orthorhombic Cu₄Zn₂SiGeS₄Te₄ (Amm2) by DFT-r2SCAN → Cu₂ZnGeS₂Te₂–Cu₂ZnSiS₂Te₂ mixing energy (Fmm2 endmembers as reference) 0.829 meV per atom